{"formula": "CaB2C2", "sg": "I4/mcm", "case": "(100) surface, 8.0 Å film", "xc": "HSE06", "γ_surf [J/m2]": 2.44}
{"formula": "AgAl6", "sg": "R-3m", "case": "(11-20) surface, 4.3 Å film", "xc": "EAM (force field)", "γ_surf [J/m2]": 1.12}
{"formula": "BaMg2Ag2Ga2", "sg": "R-3m", "case": "(10-11) surface, 3.9 Å film", "xc": "r2SCAN", "γ_surf [J/m2]": 0.87}
{"formula": "Ba2Pd6GaAl", "sg": "#148", "case": "(11-20)-oriented surface, 13.3 Å thick layer", "xc": "PET-OMat-S (machine-learned potential)", "γ_surf [J/m2]": 0.87}
{"formula": "Ni3AgSn2Sb", "sg": "#8", "case": "(0 1 0)-oriented surface, 4.1 Å thick layer", "xc": "PBEsol", "γ_surf [J/m2]": 1.08}
{"formula": "V2Ru", "sg": "#164", "case": "(10-11)-oriented surface, 10.7 Å thick layer", "xc": "PBEsol", "γ_surf [J/m2]": 3.33}
{"formula": "SnPtO4", "sg": "#65", "case": "(0 1 0)-oriented surface, 9.9 Å thick layer", "xc": "PBEsol", "γ_surf [J/m2]": 1.09}
{"formula": "CaRhGeSi2", "sg": "#107", "case": "(1 0 0)-oriented surface, 8.3 Å thick layer", "xc": "PET-OMAD-S (machine-learned potential)", "γ_surf [J/m2]": 1.02}
{"formula": "Ni4Au2Si7", "sg": "#12", "case": "(0 0 1)-oriented surface, 7.5 Å thick layer", "xc": "LDA", "remark": "doubtful: it includes the strain energy of another functional's geometry", "γ_surf [J/m2]": 2.29}
{"formula": "Zr2MoAu", "sg": "#123", "case": "(1 1 0)-oriented surface, 7.2 Å thick layer", "xc": "HSE06", "remark": "doubtful: it includes the strain energy of another functional's geometry", "γ_surf [J/m2]": 1.95}
{"formula": "CdZn2Te3", "sg": "#44", "case": "(0 1 0)-oriented surface, 19.7 Å thick layer", "xc": "vdW-DF2", "remark": "doubtful: it includes the strain energy of another functional's geometry", "γ_surf [J/m2]": 0.26}
{"formula": "NbRhNi", "sg": "#38", "case": "(1 0 0)-oriented surface, 17.3 Å thick layer", "xc": "HSE06", "remark": "doubtful: it includes the strain energy of another functional's geometry", "γ_surf [J/m2]": 2.47}